First-principles data

AgInGa₄Te₃SSe₄ (space group No. 8) / SevenNet-0 (machine-learned potential) / transverse speed of sound in a polycrystal: 1.508 km/s / elastic Debye temperature: 164.8 K
YInSi₂O₇ (space group No. 5) / PET-OMAD-S (machine-learned potential) / transverse speed of sound in a polycrystal: 3.612 km/s / elastic Debye temperature: 519.4 K
Ga₂Al₅N₇ (space group No. 160) / DFT (PBEsol) / transverse speed of sound in a polycrystal: 5.275 km/s / elastic Debye temperature: 790.8 K
TiHfGaAl (space group No. 47) / hybrid DFT (HSE06) / transverse speed of sound in a polycrystal: 3.164 km/s / elastic Debye temperature: 404.4 K
Ta2ZnAl (space group Amm2) / DFT (PBEsol) / transverse speed of sound in a polycrystal: 2.406 km/s / elastic Debye temperature: 318.4 K
KNaCd₂BiAs (space group No. 44) / PET-OMat-S (machine-learned potential) / transverse speed of sound in a polycrystal: 1.235 km/s / elastic Debye temperature: 131.4 K
Ag2CdSnSeS3 (space group Pm) / PET-OMAD-S (machine-learned potential) / transverse speed of sound in a polycrystal: 1.411 km/s / elastic Debye temperature: 163.3 K
K₂YBiSe₃S (space group No. 6) / PET-OMat-S (machine-learned potential) / transverse speed of sound in a polycrystal: 2.203 km/s / elastic Debye temperature: 235.0 K